First-principles data

TaMoN (tantalum molybdenum nitride) (P4/nmm), Pb-on-Ta substitution, on 1 of 8 sublattice sites
functional: r²SCAN
lattice constant a: 3.122 Å
lattice constant c: 7.821 Å
mean distance from the doped site to its 5 nearest neighbours: 2.477 Å
change in volume per atom: 2.990 %

Mg4RhNi (P4/mmm)
functional: LDA
remark: doubtful: it includes the strain energy of another functional's geometry
energy of formation: -0.24 eV per atom

CaAu2Al intermetallic (P63/mmc), Hf-on-Ca substitution, on 1 of 8 sublattice sites
functional: optB86b-vdW
density of states within about 0.4 eV of the Fermi level: 0.408 states/eV per atom

SrPdIn4 intermetallic (P21/m), La-on-Sr substitution, on 1 of 4 sublattice sites
functional: WC
density of states within about 0.4 eV of the Fermi level: 0.388 states/eV per atom

Pd2B (palladium boride) (Pnnm)
functional: HSE06
density of states within about 0.4 eV of the Fermi level: 0.203 states/eV per atom

Ca1 H1 P1 Zn1 (R-3m)
functional: HSE06
calculated band gap: 1.53 eV

Ga1 In2 Se2 Te1, neutral In vacancy (site 1 of 4) in a sheet, 36-atom supercell, referenced to the pure elements
functional: r²SCAN
defect formation energy: 3.54 eV

La4Ni3Pb4 (R3), neutral Ni-on-La antisite (7-fold site), 33-atom cell
functional: SG4
density of states within about 0.4 eV of the Fermi level: 0.756 states/eV per atom

Pt5NiCu4 (P4/mmm), (110) surface, 5.8 Å film
functional: PBEsol
work function: 5.41 eV

Ni3In2 intermetallic (P63/mmc)
functional: r2SCAN+rVV10
calculated band gap: 0.00 eV

Rh2In5 intermetallic (C2/m), (1 0 0) face, 13.2-Å-thick slab
functional: PET-OMat-S (machine-learned potential)
surface energy: 0.81 J/m²

Ni3Ge4 (nickel germanide) (C2/m), (0 0 1) face, 14.0-Å-thick slab
functional: HSE06
density of states within about 0.2 eV of the Fermi level: 0.387 states/eV per atom

MnFe5Ni4 (P4mm), (110) surface, 5.2 Å film
functional: PBEsol
work function: 4.64 eV

Bi5 Ge1 Pt3 (10-10) surface (P31m), 22.7-Å-thick slab
functional: r²SCAN
density of states within about 0.2 eV of the Fermi level: 0.407 states/eV per atom

W3Mo5 intermetallic (Im-3m), neutral Mo vacancy (next to 2 Mo and 6 W), 32-atom simulation cell, W-rich chemical potentials
functional: PET-MAD-S 1.6 (machine-learned potential)
defect formation energy: 3.24 eV

WMo2O6 (tungsten molybdenum oxide) (P42/mnm), (0 0 1) face, 16.2-Å-thick slab
functional: r2SCAN+rVV10
density of states within about 0.2 eV of the Fermi level: 0.175 states/eV per atom

PdAgF4 (C2/m), (100) surface, 14.3 Å film
functional: r²SCAN
work function: 6.57 eV

VCr2Mn intermetallic (F-43m), (1 1 0) face, 10.0-Å-thick slab
functional: WC
remark: doubtful: the run may have ended in a false, metastable or unconverged electronic or spin state
density of states within about 0.2 eV of the Fermi level: 1.184 states/eV per atom
spin polarisation near the Fermi level: -0.21 %
largest spin moment on one atom: 2.582 μB

Ru2PtNiAl4 intermetallic (P4mm), Mn-on-Ru substitution (14-fold site), on 1 of 8 sublattice sites
functional: HSE06
substitution energy: 1.24 eV

BaBe2N2 (barium beryllium nitride) (I4/mcm), neutral Be interstitial, 30-atom supercell, referenced to the pure elements
functional: SevenNet-0+D3(BJ) (machine-learned potential)
defect formation energy: 2.17 eV

yttrium scandium aluminum garnet (Y3Sc2Al3O12) (Ia-3d)
functional: HSE06
lattice constant a: 12.32 Å
expt.: a = 12.324 Å

BaGa (P63/mmc), neutral Ga vacancy, 24-atom cell
functional: r²SCAN
remark: doubtful
density of states within about 0.4 eV of the Fermi level: 0.747 states/eV per atom

MgTi2O4 (magnesium titanium oxide) (Fd-3m), Mn-on-Ti substitution, 25% Mn substitution
functional: PBEsol
density of states within about 0.4 eV of the Fermi level: 0.403 states/eV per atom
spin polarisation near the Fermi level: -27.19 %
net spin moment of the cell: 3.013 μB
largest spin moment on one atom: 4.053 μB

Br1 F1 Sn1 (P21/m), nanosheet, 1-layer
functional: HSE06
remark: doubtful: the cells may differ in a second way, such as a distortion that only some of them made, so their differences needn't come from the stated change
ionization potential: 6.39 eV